Calculated properties

Cr6WSi in Pm-3 / DFT (r2SCAN) / mass density 8.978 g cm⁻³ / nearest-neighbor distance averaged over all atoms 2.275 Å / unit-cell parameter a 4.593 Å / ⟨d⟩ from the Cr site to its 14 NNs 2.670 Å
Ta8Ru3Cd in P4/mmm / DFT (r2SCAN) / mass density 15.11 g cm⁻³ / nearest-neighbor distance averaged over all atoms 2.785 Å / unit-cell parameter a 3.196 Å / c-axis length 20.04 Å / ⟨d⟩ from the Cd site to its 8 NNs 2.945 Å
Cd3Hg3S2Se4 in P3m1 / hybrid DFT (HSE06) / mass density 6.490 g cm⁻³ / nearest-neighbor distance averaged over all atoms 2.613 Å / unit-cell parameter a 4.302 Å / c-axis length 21.05 Å / ⟨d⟩ from the Hg site to its 4 NNs 2.639 Å
Np in Im-3m / DFT (PBEsol) / mass density 23.32 g cm⁻³ / nearest-neighbor distance averaged over all atoms 2.799 Å / unit-cell parameter a 3.232 Å / minimum Np–neighbor distance d_min 2.799 Å [lab value: Np (Pnma): density 20.2 g/cm³ (298 K)]